N on Se's site beside a vacancy of Se across the layer in free-standing monolayer 2H-WSe2 by r2SCAN+rVV10 (remark: not checked against measurements) → formation energy when neutral (from N2 gas and solid Se) 3.38 eV
water-induced Si–O bond scission in aqueous Si(OSiH3)(OH)2-OSiH3 (a molecular model of SiO2), pure water, 3 explicit water molecules added, via the associative pathway by PBE0-D3(BJ)/SMD//B3LYP-D4 (remark: this method missed its lab check; in ωB97M-V/SMD it lies below a neighboring minimum, so is no barrier from that side) → Gibbs energy of the first transition state relative to the separated reactants (Si-O forms, 25 °C) 54.1 kJ/mol, Gibbs energy of the second transition state relative to the separated reactants (2 H transfers, 25 °C) 79.1 kJ/mol, Gibbs energy of the third transition state relative to the separated reactants (H transfer, 25 °C) 75.9 kJ/mol, Gibbs energy of the fourth transition state relative to the separated reactants (Si-O breaks, 25 °C) 80.1 kJ/mol